[ωB97X-D3(BJ)] reaction of ReF6 with HCl to form ReClF5 and HF in the gas phase: ΔS‡ (298 K, 1 bar, doublet path, vs. separated reactants) = -143.9 J/(mol K), vibrational zero-point component of Δ‡H on the doublet PES referenced to the separated reactants = 5.2 kJ/mol
[HSEsol] rutile SnO2 in P42/mnm, no. 136, Zn(Sn)–Ta(Sn) complex, charge-state-specific ground-state geometry (remark: the supercell may bias an open shell's anisotropy; not checked against measurements): lowest eigenvalue of the elastic dipole tensor in charge state 0 (positive for lattice expansion) = -5.8 eV, intermediate eigenvalue of the elastic dipole tensor in charge state 0 (positive for lattice expansion) = -3.2 eV, maximum eigenvalue of the elastic dipole tensor P_ij for q = 0 (positive = expansive) = 6.9 eV
[rev-vdW-DF2] c-C(CH3)(NCH3)N(CH3)SiH/Ni(111) (remark: some starts fell apart, so it may be short-lived): shortest N-Ni distance (adsorbate N, surface Ni) = 1.94 Å, shortest C-Ni distance (adsorbate C, surface Ni) = 2.04 Å, shortest Si-Ni distance (adsorbate Si, surface Ni) = 2.11 Å, shortest H-Ni distance (adsorbate H, surface Ni) = 1.57 Å, r_max(C–N), adsorbate-internal bonds = 1.48 Å, length of the C–C bond in the adsorbed state = 1.52 Å
[PBEsol ΔSCF on HSE06 geometries] a-Al2O3-coated a-InGaZn4O7, O atom (bonded to 1 H at 0.97 Å, 2 Zn at 1.99 to 2.05 Å and 1 In at 2.22 Å; bonded to the added H; 6.7 Å into the amorphous InGaZn4O7 from the other interface) at interstitial H (charge +1; 6.9 Å into the amorphous InGaZn4O7 from the interface) in a stack (remark: atoms' shifts narrowly missed their lab check; one small model of the interface; atoms move off their sites): O 1s chemical shift relative to the same atom in the absence of the defect = 1.68 eV, ΔE_B^initial(O 1s) vs. the same atom without the defect = 1.10 eV, ΔE_B^final(O 1s), screening term only, vs. the same atom without the defect = 0.58 eV